According to MACE-MPA-0 (machine-learned potential), monoclinic GaInMo2O8 (C2) has a shear modulus (Hill average) of 53.89 GPa, a Young's modulus (Hill average) of 134.3 GPa, a highest zone-centre vibration of the computed cell of 797.2 cm⁻¹, a Poisson's ratio (Hill average) of 0.246, a longitudinal speed of sound in a polycrystal of 5.218 km/s and a transverse speed of sound in a polycrystal of 3.029 km/s.
At the optPBE-vdW level, the (11-20) surface of delta-Pd2Al3 (P-3m1) (6.3 Å film) shows a work function of 4.72 eV.